First-principles data

With HISS, we obtain for Au on Si's site next to interstitial F in diamond cubic Si in Fd-3m (net spin 2 μB at charge 0 and 1 μB at charge -1) (remark: it has rearranged away from the named sites; the spin is unsure; this method missed its lab check) a charge-state transition level (0/-1) referenced to the VBM of 1.08 eV and a charge-state transition level (0/-1) under the CBM of 0.35 eV.
With DD-RSH-CAM, we obtain for Kᵢ in tetragonal O₂Zr (remark: a lower state may be missing; the carriers may be the host's own; this method missed its lab check) a charge-state transition level (+1/0) referenced to the VBM of 5.72 eV and a charge-state transition level (+1/0) under the CBM of 0.95 eV.
Calculations on Clᵢ in cubic Dy₂O₃ in Ia3̄ with HSE06 (remark: a lower state may be missing; the guest may have taken a host atom's site; a charge may not be stable; the host's gap may be too narrow; this method missed its lab check; 4f levels left out) yield a charge-state transition level (+1/0) referenced to the VBM of 1.51 eV, a charge-state transition level (+1/0) under the CBM of 3.96 eV, a charge-state transition level (0/-1) referenced to the VBM of 1.51 eV and a charge-state transition level (0/-1) under the CBM of 3.96 eV.
With G0W0 from r2SCAN + r2SCAN relaxation energies, we obtain for Sn_Te in paratellurite (O₂Te) (remark: a charge may not be stable; the host's gap may be too narrow; not converged with the cell's size; not checked against measurements) a charge-state transition level (0/-1) referenced to the VBM of 2.56 eV and a charge-state transition level (-1/-2) referenced to the VBM of 2.41 eV.